DFT results

Formula & Case & Functional & Remark & Result \\
\hline
α-cristobalite SiO2(101) slab with 4.9 Si-H terminations per nm² of surface & reaction Si-H* + RuO4 → Si-(RuO4·H)*, 1.63 nm² cell & optB88-vdW//r²SCAN+rVV10 & not checked against measurements & E(adsorbed products) − E(separated reactants) -2.87 eV \\
Ru (0001), bare & H2 adsorbed on a full inhibitor layer of CF3COOH (bound by CF3COOH → C2O2F3* + ½ H2; 6.3 per nm²), 1.57 nm² cell & rev-vdW-DF2//r²SCAN+rVV10 & r2SCAN+rVV10 missed its lab check on layers' densities and losses & adsorption energy for molecular (undissociated) adsorption, negative if favorable -0.46 eV \\
Si(100)-(2×1) surface with one NH2 and one H per dimer and all NH2 groups aligned on one side of the row & bis(ethylcyclopentadienyl)ruthenium adsorbed on a full inhibitor layer of butanethiol (bound by BuSH + NH2* → C4H9S* + NH3; 3.4 per nm²), 1.18 nm² cell & transition-state theory on HSE06-D3(BJ)//r²SCAN+rVV10 & not checked against measurements; with estimated vibrations & activation energy of non-dissociative desorption at 250 °C (Arrhenius) 0.58 eV; lg(k_des/s⁻¹), molecular desorption, T = 150 °C 11.3; lg(k_des/s⁻¹), molecular desorption, T = 250 °C 12.6 \\
amorphous HfO2 with 6.7 OH per nm² & full inhibitor layer of FC6H4NH2 (bound by FC6H4NH2 + OH* → C6H5NF* + H2O), 1.19 nm² cell, 3.3 molecules per nm² & optB88-vdW//r²SCAN+rVV10 & r2SCAN+rVV10 missed its lab check on layers' densities and losses; one patch of a glass that a learned potential made & mean reaction energy per molecule 0.05 eV \\
W (110), bare & reaction [C4H9S]* + Mo(C6H6)2 → [C4H9S]Mo(C6H6)* + C6H6 at a full inhibitor layer of butanethiol (bound by BuSH → C4H9S* + ½ H2; 6.1 per nm²), less one molecule per cell,, 1.48 nm² cell, gas at 10 Pa & transition-state theory on r²SCAN+rVV10 & not checked against measurements; a spectator ligand has slipped on or left its metal; a structure isn't fully relaxed; from a constrained structure, not a true saddle; the reference layer relaxed to a lower form; the separated products may be too high; the top is only an upper limit; the top may be a constrained point on the way into the layer; with estimated vibrations & common logarithm of the net per-site reaction rate in s⁻¹ at 150 °C, competition from other reactions ignored -37.9; common logarithm of the net per-site reaction rate in s⁻¹ at 250 °C, competition from other reactions ignored -30.8; common logarithm of the net per-site reaction rate in s⁻¹ at 350 °C, competition from other reactions ignored -25.9 \\
bare Cu(111) & reaction [C2H3O2]* + Ru(chd)(CO)3 → [C2H3O2]Ru(chd)(CO)2* + CO (Ru(chd)(CO)3 = tricarbonyl(1,3-cyclohexadiene)ruthenium) at a full inhibitor layer of acetic acid (bound by AcOH → C2H3O2* + ½ H2; 6.7 per nm²), 1.48 nm² cell & r²SCAN+rVV10 & an unconfirmed saddle & QTAIM charge of the reacting O atom at the transition state -1.25 e; QTAIM charge of the reacting Ru atom at the transition state 0.83 e; QTAIM charge of the reacting C atom at the transition state 1.15 e \\
Co (0001), bare & reaction CoCp(CO)2 → Co(CO)2* + C5H5* (CoCp(CO)2 = dicarbonyl(cyclopentadienyl)cobalt) at a full inhibitor layer of acetylacetone (enol) (bound by Hacac → C5H7O2* + ½ H2; 2.7 per nm²), less one molecule per cell,, 1.47 nm² cell, gas at 10 Pa & transition-state theory on optB88-vdW//r²SCAN+rVV10 & not checked against measurements; from a constrained structure, not a true saddle; other bonds change too; with estimated vibrations & log10 of the forward rate constant from the adsorbed state (s⁻¹) at 250 °C 2.5 \\
clean (100) surface of TiN & reaction [C4H7O]* + Mo(PhEt)2 → [C4H7O]Mo(PhEt)* + PhEt (Mo(PhEt)2 = bis(ethylbenzene)molybdenum) at a full inhibitor layer of butanal (bound by butanal → C4H7O* + ½ H2; 5.6 per nm²), less one molecule per cell,, 1.78 nm² cell & optB88-vdW//r²SCAN+rVV10 & not checked against measurements; from a constrained structure, not a true saddle; the true top may be higher & transition-state level, with the zero of energy at the separated reactants 0.32 eV \\
Mo (110), bare & MoF6 adsorbed on a full inhibitor layer of (dimethylamino)trimethylsilane (bound by SiMe3(NMe2) → SiC5H14N* + ½ H2; 2.0 per nm²), less one molecule per cell,, 1.54 nm² cell, gas at 10 Pa & transition-state theory on optB88-vdW//r²SCAN+rVV10 & not checked against measurements; with estimated vibrations & log10(θ) at adsorption-desorption equilibrium for the intact molecule, 400 °C, reactions ignored 0.0 \\
amorphous Al2O3 with 7.2 OH per nm², carrying the product of O-H* + Ru(acac)2(CO)2 → O-Ru(acac)(CO)2* + Hacac & H2 adsorbed, 2.22 nm² cell & HSE06-D3(BJ)//r²SCAN+rVV10 & not checked against measurements; one patch of a glass that a learned potential made; the slab has a lower form & adsorption energy for molecular (undissociated) adsorption, negative if favorable -0.71 eV \\
Cu2O(100) with 5.6 μ-OH/nm² (a copper native-oxide model) bearing the O-MoO2Br* product of O-H* + MoO2Br2 → O-MoO2Br* + HBr & reaction MoO2Br* + H2 → MoHO2* + HBr, 1.43 nm² cell, gas at 10 Pa & transition-state theory on optB88-vdW//r²SCAN+rVV10 & not checked against measurements & Arrhenius activation energy referenced to the adsorbed state at 250 °C 1.44 eV; log10 of the forward rate constant from the adsorbed state (s⁻¹) at 250 °C -3.8; log10 of the rate constant of the reverse reaction in s⁻¹ at 250 °C 9.6; Ea for desorption of the gaseous product (Arrhenius, 250 °C) 0.28 eV; common logarithm of k_des in s⁻¹ for the volatile product at 250 °C 11.8; log10 of the reactive sticking probability at 250 °C -15.9 \\
amorphous MoO3 with 4.1 OH per nm² (a model of molybdenum's native oxide), carrying the product of Ru(chd)(CO)3 → Ru(chd)(CO)2* + CO & reaction Ru(chd)(CO)2* + H2 → Ru(chd)(CO)2(H2) (which leaves the surface), 1.46 nm² cell, gas at 10 Pa & transition-state theory on HSE06-D3(BJ)//r²SCAN+rVV10 & not checked against measurements; a spin crossing wasn't calculated; its electronic state is in doubt; no saddle was found; one patch of a glass that a learned potential made; the barrier from the intact adsorbed state is unknown; the precursor's own reaction is doubtful & log10 of the reactive sticking probability at 250 °C -5.7 \\